First-principles data

DFT (r2SCAN) gives the L21 AlTiCo2(111) surface (terminated by half a layer of Ti over Co) a WF of 3.29 eV. DFT (r2SCAN) predicts that the (210) surface of Ta3Ru5B2 [P4/mbm] (ending in Ru2B2 over Ru) has a WF of 4.63 eV. r²SCAN+rVV10 predicts that the (20-1) surface of La6Ir2Te3Se [C2/m] (ending in Te over Te and 3 La) has a WF of 5.17 eV. DFT (r2SCAN) gives the fcc strontium(100) surface (terminated by Sr over Sr) a WF of 2.59 eV. In the lab, Sr (fcc, Fm-3m) shows a work function of 2.6 eV. DFT (r2SCAN) gives the hexagonal Al5Co2(0001) surface [P6_3/mmc, no. 194] (terminated by Al over 3 Al) a WF of 4.03 eV. DFT (r2SCAN) predicts that the tetragonal Ga7MgSr2(001) surface [P-4m2, no. 115] (terminated by Ga over MgGa) has a WF of 4.35 eV. DFT (r2SCAN) predicts that the C14 Mg2Y(10-11) surface [P6_3/mmc, no. 194] (terminated by Y over YMg) has a WF of 3.24 eV. DFT (r2SCAN) predicts that the (111) surface of LaYCuSi3 [Fmmm] (ending in 2 Si over LaY) has a WF of 3.75 eV. DFT (r2SCAN) predicts that the monoclinic NbTiO4(11-1) surface [Cm, no. 8] (terminated by 3 O over Nb) has a WF of 4.65 eV. DFT (r2SCAN) predicts that the cubic Sn3Eu(100) surface [Pm-3m, no. 221] (terminated by EuSn over 2 Sn) has a WF of 2.77 eV. r²SCAN+rVV10 gives the (110) surface of La4PSe3 [Cmmm] (ending in 2 La over PSe) a WF of 3.40 eV. DFT (r2SCAN) gives the cubic AlMn4Zr(100) surface [F-43m, no. 216] (terminated by 2 Mn over Al) a WF of 3.54 eV.